Relaxed structures from a DFT study of interstitial H in amorphous Sn-Zn oxide (Sn:Zn = 1:1)

They can include metastable forms and reference structures, such as a clean host or a free molecule. Learned potentials proposed many of the starting structures, and made any amorphous part.

A periodic cell (HO93Sn31Zn31, charge +1), relaxed in r2SCAN:
156
Lattice="12.3916 0 0 0 12.3916 0 0 0 12.3916" pbc="T T T"
O 8.91 4.635 0.124
Zn 2.24 12.129 0.109
O 2.247 5.427 0.383
O 12.168 7.027 0.39
Zn 4.213 5.516 0.61
O 3.76 10.881 0.612
Sn 7.722 12.138 0.782
O 5.72 8.995 0.865
O 8.451 10.197 0.905
O 7.695 1.895 0.964
Sn 12.216 2.68 0.992
Zn 0.895 9.55 0.953
Zn 6.023 2.903 1.13
O 0.783 11.474 1.094
O 1.813 2.169 1.182
O 7.439 7.122 1.306
O 10.366 2.137 1.395
O 2.589 8.651 1.583
Zn 10.248 9.99 1.581
O 4.597 1.75 1.785
H 5.108 0.909 1.894
O 6.367 4.615 1.947
Sn 8.23 5.331 1.886
O 10.097 6.17 1.894
O 6.049 11.949 1.925
Zn 1.639 4.813 2.142
O 11.856 9.046 2.233
O 4.393 6.554 2.354
Zn 11.777 6.992 2.486
Sn 4.429 10.895 2.489
Sn 6.041 7.854 2.61
O 8.746 12.351 2.58
O 12.36 3.788 2.699
Sn 8.872 1.972 2.783
Zn 0.95 12.055 2.835
Sn 2.951 1.933 2.985
O 2.961 12.193 3.023
O 3.137 3.95 3.08
O 1.207 6.446 3.106
O 8.803 3.948 3.215
O 7.245 9.313 3.216
Sn 2.808 7.657 3.305
Zn 5.25 5.033 3.494
O 4.442 8.972 3.466
O 6.985 1.735 3.786
O 10.046 10.112 3.765
Zn 6.959 12.156 3.771
O 1.096 1.5 3.873
O 6.509 6.559 4.115
O 10.389 1.658 4.183
Sn 11.934 9.407 4.275
O 5.202 11.241 4.344
O 12.234 11.438 4.264
O 1.619 9.033 4.442
Sn 12.046 2.9 4.532
O 11.633 7.366 4.558
Zn 10.242 12.112 4.57
O 3.91 1.755 4.783
Sn 8.362 9.627 4.772
Zn 3.059 4.385 5.044
O 3.087 6.511 5.024
Zn 8.819 4.162 5.113
O 5.056 4.13 5.196
Zn 0.853 6.227 5.163
Zn 5.148 9.556 5.282
O 8.1 11.529 5.277
Zn 3.851 12.279 5.319
Sn 5.861 2.295 5.36
O 1.094 4.186 5.429
Zn 0.892 0.203 5.517
O 10.757 4.159 5.559
O 8.676 5.994 5.793
Zn 10.323 6.991 5.873
O 6.823 8.842 5.909
O 7.643 3.011 6.107
Sn 6.949 6.857 6.117
O 2.298 11.47 6.104
O 9.583 8.833 6.162
O 5.62 0.474 6.345
O 0.018 1.749 6.332
O 12.148 9.557 6.393
Sn 1.783 9.537 6.463
O 3.802 8.993 6.563
O 10.711 11.871 6.615
O 5.305 6.184 6.931
O 1.438 7.424 6.994
Zn 7.129 11.747 7.025
Sn 3.413 6.894 7.057
Zn 1.419 3.153 7.204
O 2.909 4.885 7.378
Zn 4.821 4.373 7.511
Sn 10.495 10.074 7.536
O 9.762 2.341 7.587
Sn 10.649 4.201 7.564
O 11.043 6.202 7.585
O 5.663 2.72 7.711
Sn 11.164 0.988 7.812
Zn 4.573 1.088 7.883
O 2.753 1.909 7.951
Sn 7.715 2.606 8.08
O 7.453 7.249 8.139
O 8.588 10.723 8.061
O 6.044 10.239 8.229
O 8.748 4.568 8.349
O 2.143 9.794 8.441
O 7.473 0.654 8.532
O 12.274 3.581 8.47
Zn 9.313 6.603 8.609
Zn 0.268 6.841 8.562
Sn 4.129 9.904 8.696
O 4.193 7.758 8.833
O 9.739 8.492 8.835
Sn 7.622 9.12 8.875
O 3.912 12.034 9.002
O 0.262 0.742 9.078
O 11.548 10.377 9.288
Zn 2.616 4.409 9.434
O 10.212 0.222 9.493
O 4.551 4.923 9.515
Sn 2.227 0.891 9.63
O 1.489 5.921 9.799
Sn 5.443 6.698 10.035
Zn 1.068 9.671 10.008
O 7.289 2.914 10.06
Sn 8.333 12.049 10.055
O 12.248 7.944 10.174
O 10.066 5.848 10.342
O 1.893 2.874 10.416
Zn 12.096 3.174 10.426
O 10.016 3.006 10.48
Sn 8.608 4.429 10.478
O 6.712 8.245 10.543
Zn 5.683 3.794 10.648
Sn 10.571 9.016 10.633
O 8.525 10.034 10.565
O 6.884 5.492 10.738
O 4.387 9.961 10.663
O 1.345 11.592 10.72
Sn 11.728 12.09 10.815
Zn 4.801 11.876 11.051
O 6.693 12.046 11.349
O 3.409 0.854 11.362
Sn 1.32 6.744 11.57
O 1.918 8.706 11.568
O 12.07 1.48 11.706
O 4.313 7.026 11.687
O 9.228 0.145 11.828
O 11.242 10.402 11.948
Zn 9.514 2.059 12.046
O 9.544 7.901 11.984
Zn 3.017 2.72 12.069
O 11.947 4.288 12.163
O 4.668 3.731 12.258
Sn 10.584 5.9 12.311
Sn 7.65 8.668 12.307
Sn 3.855 8.931 12.302

A periodic cell (HO93Sn31Zn31, charge +1), relaxed in HSE06:
156
Lattice="12.3916 0 0 0 12.3916 0 0 0 12.3916" pbc="T T T"
O 8.905 4.649 0.106
Zn 2.247 12.075 0.089
O 2.24 5.445 0.391
O 12.163 7.019 0.373
Zn 4.203 5.52 0.611
O 3.748 10.83 0.655
O 5.735 8.955 0.845
Sn 7.704 12.151 0.778
O 8.431 10.204 0.879
O 7.683 1.897 0.985
Sn 12.209 2.685 0.999
Zn 0.894 9.525 0.982
O 0.802 11.443 1.1
O 1.799 2.198 1.202
Zn 6.014 2.917 1.153
O 7.47 7.127 1.33
O 10.365 2.146 1.402
O 2.571 8.572 1.555
Zn 10.19 9.993 1.652
O 4.58 1.763 1.801
H 5.085 0.924 1.896
Sn 8.245 5.32 1.869
O 10.103 6.153 1.869
O 6.038 11.951 1.921
O 6.385 4.63 1.964
Zn 1.634 4.805 2.153
O 11.831 9.043 2.244
O 4.407 6.56 2.365
Zn 11.774 6.991 2.485
Sn 4.429 10.915 2.506
Sn 6.05 7.862 2.604
O 8.737 12.355 2.56
O 12.351 3.766 2.714
Sn 8.871 1.969 2.776
Zn 0.957 12.054 2.832
Sn 2.941 1.94 3
O 2.967 12.208 3.021
O 3.12 3.941 3.103
O 1.21 6.444 3.11
O 8.795 3.942 3.206
O 7.253 9.308 3.227
Sn 2.813 7.646 3.299
O 4.433 8.987 3.427
Zn 5.282 5.061 3.522
O 6.997 1.735 3.802
O 10.043 10.101 3.776
Zn 6.961 12.159 3.763
O 1.095 1.495 3.885
O 6.484 6.605 4.136
O 10.388 1.656 4.17
O 12.228 11.42 4.25
Sn 11.937 9.397 4.281
O 5.198 11.237 4.35
O 1.617 9.014 4.441
Sn 12.043 2.887 4.54
O 11.635 7.367 4.559
Zn 10.242 12.113 4.582
O 3.922 1.756 4.78
Sn 8.36 9.633 4.782
O 3.083 6.515 5.021
Zn 8.811 4.155 5.111
Zn 3.062 4.382 5.058
O 5.07 4.116 5.2
Zn 0.867 6.227 5.157
Zn 5.142 9.536 5.263
O 8.107 11.529 5.264
Zn 3.848 12.284 5.317
Sn 5.868 2.29 5.364
O 1.086 4.166 5.439
Zn 0.871 0.179 5.519
O 10.748 4.129 5.574
O 8.658 5.997 5.776
Zn 10.318 6.978 5.867
O 6.828 8.853 5.905
O 7.644 2.992 6.121
Sn 6.957 6.88 6.122
O 9.595 8.831 6.143
O 2.293 11.45 6.085
O 12.385 1.729 6.339
O 5.625 0.488 6.351
O 12.158 9.562 6.382
Sn 1.791 9.525 6.457
O 3.8 8.977 6.552
O 10.717 11.862 6.623
O 5.314 6.2 6.911
Sn 3.426 6.899 7.048
O 1.458 7.431 7.005
Zn 7.141 11.756 7.024
Zn 1.393 3.123 7.208
O 2.928 4.904 7.374
Zn 4.84 4.39 7.511
Sn 10.493 10.062 7.525
O 9.767 2.335 7.617
Sn 10.649 4.193 7.568
O 11.038 6.189 7.581
O 5.673 2.728 7.729
Sn 11.148 0.97 7.821
Zn 4.57 1.099 7.888
O 2.736 1.883 7.951
O 8.586 10.699 8.016
Sn 7.718 2.601 8.085
O 7.47 7.274 8.123
O 6.036 10.227 8.245
O 8.763 4.56 8.347
O 2.166 9.792 8.429
O 7.5 0.652 8.544
O 12.272 3.607 8.474
Zn 9.321 6.61 8.611
Zn 0.265 6.843 8.571
Sn 4.134 9.894 8.713
O 4.22 7.76 8.823
O 9.739 8.503 8.838
Sn 7.628 9.131 8.87
O 3.916 12.034 9.012
O 0.244 0.785 9.092
O 11.547 10.382 9.247
Zn 2.62 4.438 9.441
O 10.208 0.208 9.503
O 4.559 4.949 9.514
Sn 2.221 0.897 9.635
O 1.474 5.93 9.828
O 7.298 2.931 10.049
Sn 5.448 6.712 10.043
Zn 1.066 9.671 9.989
Sn 8.331 12.058 10.073
O 12.24 7.971 10.173
O 10.061 5.849 10.348
O 1.917 2.87 10.408
Zn 12.097 3.166 10.428
O 10.016 3.018 10.487
Sn 8.614 4.433 10.466
O 6.732 8.244 10.54
O 8.518 10.062 10.533
Zn 5.689 3.817 10.642
Sn 10.571 9.044 10.617
O 6.897 5.503 10.704
O 4.375 9.959 10.677
O 1.338 11.606 10.687
Sn 11.736 12.102 10.798
Zn 4.807 11.885 11
O 6.687 12.065 11.348
O 3.393 0.835 11.364
Sn 1.329 6.76 11.585
O 1.936 8.698 11.553
O 12.06 1.471 11.725
O 4.324 7.029 11.684
O 9.196 0.165 11.833
O 11.231 10.441 11.896
O 9.543 7.924 11.957
Zn 9.528 2.062 12.05
Zn 3.022 2.699 12.08
O 11.934 4.28 12.176
O 4.675 3.731 12.256
Sn 10.589 5.896 12.298
Sn 7.656 8.653 12.307
Sn 3.859 8.917 12.311

A periodic cell (HO93Sn31Zn31, charge +1), relaxed in r2SCAN:
156
Lattice="12.3916 0 0 0 12.3916 0 0 0 12.3916" pbc="T T T"
O 8.909 4.669 0.147
Zn 2.242 12.121 0.099
O 2.277 5.428 0.382
O 12.18 7.052 0.405
Zn 4.257 5.495 0.566
O 3.779 10.895 0.61
Sn 7.721 12.152 0.781
O 5.731 9.006 0.859
O 8.445 10.212 0.913
O 7.7 1.899 0.955
Sn 12.229 2.713 0.976
Zn 6.044 2.934 1.013
Zn 0.883 9.549 0.951
O 0.777 11.478 1.079
O 1.833 2.233 1.162
O 7.44 7.131 1.31
O 10.369 2.182 1.356
O 2.583 8.681 1.587
Zn 10.252 10 1.551
O 4.629 1.814 1.802
H 5.13 0.972 1.915
O 6.344 4.618 1.937
Sn 8.216 5.342 1.917
O 10.095 6.178 1.923
O 6.054 11.96 1.946
Zn 1.652 4.835 2.143
O 11.84 9.064 2.243
O 4.385 6.578 2.338
Zn 11.775 7.004 2.502
Sn 4.416 10.934 2.505
Sn 6.038 7.869 2.607
O 8.769 12.36 2.566
Sn 8.897 1.986 2.741
O 12.363 3.807 2.694
Zn 0.938 12.072 2.817
Sn 2.942 1.959 2.955
O 2.941 12.231 2.962
O 3.149 3.98 3.107
O 1.208 6.463 3.111
O 8.767 3.945 3.247
O 7.241 9.327 3.228
Sn 2.809 7.677 3.302
Zn 5.198 5.041 3.479
O 4.443 9.006 3.459
Zn 6.989 12.127 3.75
O 7.042 1.714 3.774
O 10.042 10.144 3.798
O 1.092 1.524 3.857
O 6.491 6.552 4.104
O 10.392 1.664 4.158
Sn 11.928 9.421 4.283
O 12.246 11.45 4.259
O 1.612 9.042 4.448
O 5.176 11.289 4.383
Sn 12.031 2.919 4.524
O 11.625 7.38 4.568
Zn 10.267 12.121 4.556
O 3.907 1.747 4.739
Sn 8.358 9.63 4.791
O 3.097 6.534 5.021
Zn 3.028 4.415 5.072
Sn 5.846 2.289 5.228
O 5.039 4.121 5.23
Zn 8.75 4.106 5.163
Zn 0.849 6.257 5.171
Zn 5.142 9.575 5.279
O 8.047 11.523 5.3
O 1.057 4.21 5.428
Zn 3.859 12.318 5.409
Zn 0.9 0.224 5.502
O 10.703 4.134 5.564
O 8.657 5.97 5.785
Zn 10.302 6.971 5.865
O 6.807 8.838 5.903
Sn 6.943 6.856 6.108
O 2.292 11.484 6.108
O 7.48 3.051 6.211
O 9.575 8.823 6.173
O 0.003 1.754 6.317
O 5.613 0.625 6.408
O 12.147 9.572 6.398
Sn 1.782 9.547 6.466
O 3.798 9.007 6.56
O 10.692 11.878 6.609
O 5.306 6.179 6.929
O 1.44 7.427 7
Zn 7.104 11.764 7.035
Sn 3.421 6.9 7.062
Zn 1.407 3.153 7.194
O 2.919 4.873 7.326
Zn 4.842 4.354 7.477
Sn 10.49 10.079 7.538
O 9.721 2.331 7.568
Sn 10.627 4.194 7.57
O 11.027 6.196 7.584
Sn 11.152 0.999 7.805
O 2.747 1.908 7.928
Zn 4.619 1.191 7.987
O 7.462 7.261 8.117
O 8.59 10.729 8.069
Sn 7.704 2.595 8.175
O 6.045 10.255 8.217
O 5.649 2.838 8.258
O 12.264 3.564 8.444
O 8.744 4.562 8.376
O 2.141 9.812 8.441
O 7.441 0.634 8.552
Zn 9.3 6.604 8.615
Zn 0.246 6.848 8.562
Sn 4.129 9.92 8.694
O 4.201 7.783 8.826
O 9.74 8.496 8.84
Sn 7.621 9.122 8.868
O 3.921 12.051 8.995
O 0.259 0.73 9.06
O 11.535 10.393 9.292
Zn 2.605 4.422 9.413
O 10.202 0.251 9.497
O 4.477 5 9.511
Sn 2.222 0.883 9.61
O 1.442 5.902 9.801
Sn 5.434 6.698 10.04
Zn 1.07 9.667 10.01
Sn 8.33 12.043 10.062
O 7.446 2.824 10.212
O 12.25 7.961 10.173
O 1.884 2.878 10.39
Zn 12.144 3.208 10.422
Zn 5.676 3.703 10.422
O 10.057 5.897 10.368
O 10.11 3.071 10.48
Sn 8.636 4.442 10.511
O 6.73 8.226 10.538
O 6.868 5.434 10.625
Sn 10.569 9.021 10.634
O 8.517 10.032 10.571
O 4.393 9.968 10.661
O 1.346 11.59 10.709
Sn 11.731 12.097 10.806
Zn 4.796 11.881 11.061
O 3.397 0.859 11.353
O 6.69 12.04 11.36
Sn 1.323 6.734 11.576
O 1.929 8.696 11.565
O 12.088 1.483 11.708
O 4.331 7.043 11.7
O 9.233 0.146 11.827
O 11.238 10.411 11.947
Zn 9.552 2.05 11.983
Zn 3.04 2.741 12.031
O 9.559 7.933 12.022
O 4.717 3.722 12.139
O 11.978 4.337 12.172
Sn 10.584 5.929 12.337
Sn 7.65 8.684 12.307
Sn 3.86 8.942 12.308

A periodic cell (HO93Sn31Zn31, charge +1), relaxed in HSE06:
156
Lattice="12.3916 0 0 0 12.3916 0 0 0 12.3916" pbc="T T T"
O 8.91 4.687 0.124
Zn 2.26 12.072 0.082
O 2.264 5.454 0.391
O 12.169 7.057 0.389
Zn 4.239 5.503 0.565
O 3.774 10.852 0.649
O 5.741 8.968 0.846
Sn 7.696 12.18 0.772
O 8.416 10.224 0.882
O 7.655 1.885 1.01
Sn 12.226 2.728 0.989
Zn 6.025 2.947 1.05
Zn 0.832 9.538 0.967
O 0.798 11.46 1.079
O 1.812 2.247 1.176
O 7.464 7.131 1.33
O 10.367 2.205 1.351
O 2.545 8.626 1.564
O 4.596 1.813 1.801
Zn 10.105 10.012 1.764
H 5.097 0.977 1.905
Sn 8.231 5.327 1.892
O 10.096 6.168 1.897
O 6.044 11.956 1.947
O 6.362 4.635 1.957
Zn 1.649 4.835 2.156
O 4.392 6.587 2.346
O 11.784 9.071 2.266
Zn 11.763 7.009 2.505
Sn 4.415 10.951 2.521
O 8.773 12.352 2.541
Sn 6.048 7.874 2.603
Sn 8.893 1.98 2.72
O 12.359 3.79 2.712
Zn 0.943 12.069 2.812
Sn 2.929 1.961 2.969
O 2.945 12.24 2.968
O 3.132 3.967 3.119
O 1.205 6.469 3.113
O 8.764 3.938 3.228
O 7.283 9.296 3.24
Sn 2.81 7.672 3.289
O 4.437 9.018 3.419
Zn 5.225 5.069 3.506
Zn 6.994 12.13 3.74
O 7.061 1.71 3.801
O 10.032 10.139 3.841
O 1.091 1.52 3.869
O 10.394 1.665 4.133
O 6.45 6.598 4.131
O 12.239 11.433 4.244
Sn 11.938 9.411 4.298
O 5.174 11.277 4.386
Sn 12.028 2.908 4.534
O 1.612 9.027 4.45
O 11.627 7.381 4.574
Zn 10.271 12.136 4.58
O 3.925 1.744 4.728
Sn 8.342 9.635 4.826
O 3.087 6.539 5.016
Zn 3.033 4.413 5.078
Sn 5.856 2.282 5.236
O 5.049 4.103 5.231
Zn 8.75 4.103 5.152
Zn 0.865 6.258 5.165
Zn 5.126 9.553 5.262
O 8.042 11.524 5.295
O 1.055 4.19 5.433
Zn 3.857 12.319 5.401
Zn 0.884 0.202 5.501
O 10.699 4.107 5.581
O 8.637 5.976 5.756
Zn 10.296 6.957 5.863
O 6.798 8.844 5.907
Sn 6.946 6.871 6.115
O 2.289 11.464 6.09
O 7.486 3.038 6.218
O 9.582 8.818 6.166
O 12.373 1.733 6.321
O 5.612 0.632 6.412
O 12.157 9.577 6.388
Sn 1.791 9.535 6.466
O 3.793 8.987 6.552
O 10.695 11.87 6.616
O 5.312 6.19 6.914
O 1.458 7.433 7.015
Zn 7.109 11.774 7.041
Sn 3.432 6.904 7.054
Zn 1.39 3.132 7.192
O 2.933 4.894 7.33
Zn 4.855 4.369 7.487
Sn 10.487 10.068 7.528
O 9.73 2.324 7.59
Sn 10.628 4.184 7.579
O 11.018 6.183 7.583
Sn 11.138 0.982 7.812
O 2.74 1.895 7.934
Zn 4.619 1.198 7.989
O 8.587 10.706 8.028
O 7.481 7.285 8.101
Sn 7.708 2.598 8.173
O 6.04 10.243 8.238
O 5.66 2.841 8.253
O 12.277 3.602 8.434
O 8.756 4.555 8.369
O 2.167 9.809 8.432
O 7.473 0.637 8.558
Zn 9.307 6.612 8.624
Zn 0.241 6.841 8.572
Sn 4.137 9.905 8.716
O 4.228 7.78 8.817
O 9.74 8.509 8.848
Sn 7.628 9.131 8.868
O 3.926 12.05 9.003
O 0.251 0.768 9.065
O 11.548 10.393 9.236
Zn 2.611 4.449 9.427
O 10.204 0.232 9.505
O 4.488 5.016 9.519
Sn 2.228 0.889 9.612
O 1.418 5.899 9.837
Zn 1.07 9.659 9.991
Sn 5.44 6.707 10.05
Sn 8.327 12.051 10.075
O 7.458 2.841 10.193
O 12.241 7.979 10.17
O 1.899 2.871 10.391
O 10.138 3.098 10.435
Zn 12.174 3.234 10.414
Zn 5.691 3.725 10.433
O 10.054 5.892 10.37
Sn 8.647 4.436 10.502
O 6.746 8.227 10.537
O 8.511 10.059 10.542
O 6.885 5.446 10.592
Sn 10.572 9.048 10.623
O 4.378 9.964 10.678
O 1.362 11.609 10.672
Sn 11.762 12.094 10.767
Zn 4.803 11.886 11.014
O 3.392 0.847 11.351
O 6.684 12.059 11.354
O 1.946 8.685 11.542
Sn 1.323 6.753 11.589
O 12.022 1.475 11.723
O 4.343 7.05 11.699
O 9.194 0.163 11.828
Zn 9.733 1.996 11.916
O 11.274 10.443 11.869
Zn 3.05 2.715 12.046
O 9.548 7.946 11.982
O 4.717 3.727 12.144
O 11.965 4.335 12.187
Sn 10.583 5.939 12.321
Sn 7.652 8.668 12.307
Sn 3.855 8.931 12.323

A periodic cell (HO93Sn31Zn31, charge +1), relaxed in r2SCAN:
156
Lattice="12.3916 0 0 0 12.3916 0 0 0 12.3916" pbc="T T T"
Sn 3.839 9.056 0.003
Zn 2.208 12.157 0.012
O 8.899 4.569 0.148
O 2.247 5.532 0.347
O 12.08 7.059 0.478
Zn 4.221 5.46 0.605
O 3.814 11.063 0.563
O 5.71 8.904 0.832
O 8.53 10.137 0.832
Sn 7.891 12.106 0.769
Zn 0.794 9.603 0.939
O 7.732 1.828 1
Sn 12.201 2.803 1.007
O 0.758 11.543 1.015
O 1.788 2.322 1.194
O 7.306 6.973 1.223
Zn 5.916 2.627 1.297
O 10.387 2.182 1.444
O 2.584 8.761 1.613
O 4.492 1.433 1.885
Sn 8.15 5.256 1.906
O 9.994 6.194 1.918
Zn 10.033 9.828 1.916
O 6.388 11.615 1.936
O 6.34 4.404 1.969
Zn 1.663 4.903 2.124
O 4.384 6.513 2.27
O 11.806 9.066 2.27
Sn 4.475 11.795 2.28
Zn 11.727 6.96 2.533
Sn 6.034 7.825 2.627
O 8.92 12.329 2.61
O 12.336 3.924 2.711
Sn 8.885 1.962 2.826
Zn 0.805 12.135 2.752
Sn 2.864 2.014 3.006
O 3.153 4.012 3.082
O 1.232 6.524 3.095
O 7.609 8.947 3.144
O 2.736 12.296 3.124
O 8.804 3.934 3.256
Sn 2.856 7.705 3.312
Zn 5.186 4.966 3.436
O 4.553 8.723 3.646
O 6.962 1.677 3.764
Zn 7.01 12.094 3.765
O 0.985 1.602 3.853
O 10.063 10.094 3.917
O 6.543 6.405 4.046
O 10.374 1.703 4.243
O 5.087 11.322 4.179
O 12.232 11.462 4.237
Sn 11.993 9.409 4.294
Sn 12.005 2.989 4.541
O 1.643 9.042 4.491
Zn 10.274 12.12 4.51
O 11.629 7.358 4.57
O 3.85 1.79 4.805
Sn 8.339 9.552 4.836
Zn 8.781 4.19 5.146
Zn 3.057 4.409 5.072
O 3.051 6.5 5.059
O 5.057 4.121 5.207
Zn 0.879 6.267 5.152
Zn 5.052 9.667 5.223
O 7.999 11.444 5.288
Zn 3.768 12.281 5.288
Sn 5.835 2.265 5.35
O 1.084 4.225 5.436
Zn 0.87 0.265 5.467
O 10.726 4.23 5.584
O 8.627 6 5.896
Zn 10.321 6.955 5.883
O 6.721 8.807 5.86
Sn 6.86 6.821 6.028
O 7.646 2.955 6.085
O 9.526 8.756 6.236
O 2.232 11.524 6.158
O 5.569 0.428 6.312
O -0.001 1.799 6.352
O 12.136 9.564 6.376
Sn 1.772 9.578 6.511
O 3.794 9.062 6.605
O 10.685 11.867 6.57
O 5.276 6.161 6.961
O 1.425 7.458 7.026
Zn 7.067 11.72 7.036
Sn 3.387 6.92 7.071
Zn 1.4 3.188 7.218
O 2.886 4.903 7.417
Zn 4.768 4.321 7.496
Sn 10.475 10.061 7.503
O 9.781 2.363 7.629
Sn 10.659 4.223 7.593
O 11.024 6.23 7.618
O 5.651 2.685 7.666
Sn 11.151 0.961 7.781
Zn 4.547 1.064 7.853
O 2.741 1.915 7.917
O 8.581 10.712 8.002
Sn 7.701 2.608 8.066
O 7.28 7.236 8.223
O 6.042 10.251 8.264
O 8.737 4.569 8.358
O 7.492 0.654 8.503
O 12.324 3.748 8.503
O 2.129 9.787 8.493
Zn 9.265 6.575 8.633
Zn 0.278 6.828 8.583
Sn 4.12 9.905 8.727
O 4.213 7.757 8.839
O 9.645 8.447 8.865
Sn 7.636 9.162 8.903
O 3.911 12.035 9.004
O 0.208 0.908 9.124
O 11.548 10.286 9.196
Zn 2.635 4.472 9.447
O 10.236 0.153 9.452
O 4.632 4.946 9.499
Sn 2.208 0.929 9.596
Sn 5.729 6.687 9.703
O 1.643 6.075 9.824
O 7.262 2.911 10.046
Zn 1.013 9.699 10.038
Sn 8.355 12.093 10.045
O 12.187 7.885 10.233
O 1.903 2.935 10.389
Zn 12.103 3.168 10.411
O 10.056 5.805 10.355
O 10.02 2.942 10.489
Sn 8.628 4.372 10.489
O 8.566 10.106 10.543
O 6.732 8.283 10.551
Sn 10.526 9.048 10.621
O 1.313 11.653 10.649
Zn 5.692 3.837 10.732
O 6.952 5.5 10.741
O 4.382 9.988 10.701
H 3.614 6.828 10.941
Sn 11.699 12.167 10.882
Zn 4.839 11.922 11.034
O 3.398 0.901 11.313
O 6.757 12.11 11.358
O 4.366 7.033 11.524
Sn 1.161 6.794 11.594
O 1.917 8.721 11.586
O 9.361 0.159 11.805
O 12.11 1.546 11.75
O 11.386 10.379 11.844
O 9.499 7.874 11.946
Zn 2.981 2.735 12.046
Zn 9.506 2.107 12.12
O 11.927 4.372 12.137
O 4.665 3.658 12.323
Sn 10.495 5.94 12.339
Sn 7.613 8.585 12.349

A periodic cell (HO93Sn31Zn31, charge +1), relaxed in HSE06:
156
Lattice="12.3916 0 0 0 12.3916 0 0 0 12.3916" pbc="T T T"
Sn 3.86 9.052 0.012
O 8.895 4.576 0.131
O 2.241 5.556 0.35
O 12.08 7.039 0.465
Zn 4.21 5.468 0.606
O 3.817 11.044 0.585
O 5.718 8.87 0.839
O 8.515 10.143 0.815
Sn 7.879 12.117 0.769
O 7.724 1.833 1.021
Sn 12.191 2.81 1.017
Zn 0.86 9.572 1.011
O 0.773 11.498 1.029
O 1.773 2.354 1.21
Zn 5.909 2.642 1.292
O 7.335 6.974 1.251
O 10.385 2.195 1.457
O 2.627 8.73 1.623
O 4.478 1.449 1.889
Sn 8.162 5.238 1.887
O 9.997 6.173 1.895
Zn 10.04 9.856 1.903
O 6.377 11.637 1.925
O 6.353 4.414 1.973
Zn 1.664 4.893 2.128
O 4.396 6.5 2.287
O 11.81 9.056 2.277
Sn 4.474 11.822 2.273
Zn 11.727 6.959 2.528
Sn 6.041 7.813 2.64
O 8.916 12.336 2.59
O 12.33 3.905 2.727
Sn 8.883 1.959 2.828
Zn 0.811 12.137 2.753
Sn 2.856 2.019 3.015
O 3.143 4.002 3.101
O 1.244 6.523 3.088
O 2.741 12.314 3.11
O 7.592 8.955 3.157
O 8.789 3.928 3.252
Sn 2.869 7.685 3.324
Zn 5.213 4.969 3.455
O 4.56 8.684 3.663
O 6.975 1.674 3.788
Zn 7.002 12.093 3.757
O 0.986 1.598 3.863
O 10.067 10.082 3.905
O 6.546 6.419 4.066
O 10.374 1.7 4.232
O 5.071 11.312 4.158
O 12.225 11.444 4.223
Sn 11.993 9.397 4.296
Sn 12.003 2.974 4.548
O 1.638 9.02 4.493
Zn 10.271 12.114 4.514
O 11.635 7.351 4.566
O 3.864 1.784 4.794
Sn 8.349 9.551 4.83
Zn 8.771 4.189 5.147
Zn 3.056 4.404 5.084
Zn 0.888 6.259 5.139
O 3.035 6.495 5.07
O 5.061 4.099 5.213
Zn 5.056 9.654 5.22
O 8.007 11.436 5.261
Zn 3.759 12.278 5.263
Sn 5.838 2.254 5.358
O 1.075 4.205 5.446
Zn 0.845 0.239 5.472
O 10.719 4.202 5.595
O 8.614 6.001 5.908
Zn 10.325 6.938 5.88
O 6.74 8.812 5.857
Sn 6.865 6.841 6.033
O 7.638 2.95 6.101
O 2.228 11.501 6.135
O 9.553 8.748 6.202
O 5.575 0.431 6.312
O 12.368 1.78 6.355
O 12.145 9.569 6.361
Sn 1.776 9.566 6.509
O 3.79 9.053 6.607
O 10.695 11.865 6.578
O 5.274 6.18 6.926
O 1.443 7.47 7.046
Zn 7.084 11.722 7.027
Sn 3.393 6.924 7.073
Zn 1.374 3.161 7.224
O 2.901 4.917 7.421
Zn 4.79 4.339 7.49
Sn 10.469 10.053 7.479
O 9.778 2.358 7.648
Sn 10.654 4.214 7.593
O 11.024 6.214 7.62
O 5.654 2.685 7.677
Sn 11.136 0.955 7.79
Zn 4.536 1.062 7.849
O 2.72 1.887 7.919
O 8.572 10.668 7.928
Sn 7.699 2.601 8.068
O 7.261 7.256 8.23
O 6.03 10.241 8.277
O 8.751 4.564 8.36
O 7.52 0.649 8.509
O 12.306 3.738 8.504
O 2.141 9.791 8.488
Zn 9.265 6.577 8.632
Zn 0.271 6.843 8.593
Sn 4.119 9.901 8.737
O 4.231 7.761 8.834
O 9.628 8.447 8.866
Sn 7.636 9.178 8.902
O 3.907 12.033 9.014
O 0.192 0.922 9.13
O 11.534 10.273 9.153
Zn 2.642 4.498 9.449
O 10.229 0.145 9.457
O 4.649 4.982 9.49
Sn 2.198 0.935 9.602
Sn 5.745 6.711 9.708
O 1.618 6.078 9.848
O 7.268 2.929 10.03
Zn 1.008 9.704 10.031
Sn 8.35 12.123 10.073
O 12.191 7.924 10.245
O 1.921 2.934 10.378
Zn 12.097 3.17 10.42
O 10.051 5.809 10.364
O 10.012 2.95 10.5
Sn 8.634 4.376 10.476
O 8.568 10.151 10.494
O 6.761 8.292 10.566
Sn 10.517 9.079 10.596
O 1.294 11.664 10.628
Zn 5.697 3.865 10.72
O 6.968 5.511 10.719
O 4.374 9.982 10.709
H 3.63 6.845 10.938
Sn 11.697 12.192 10.864
Zn 4.836 11.923 11.01
O 3.373 0.885 11.313
O 6.749 12.134 11.363
O 4.375 7.045 11.522
Sn 1.171 6.819 11.603
O 1.935 8.723 11.607
O 9.328 0.191 11.813
O 12.105 1.54 11.77
O 11.334 10.437 11.796
O 9.508 7.901 11.93
Zn 9.497 2.128 12.139
Zn 2.98 2.718 12.053
O 11.908 4.361 12.152
O 4.665 3.664 12.31
Sn 10.497 5.942 12.327
Sn 7.623 8.567 12.37
Zn 2.201 12.106 12.386
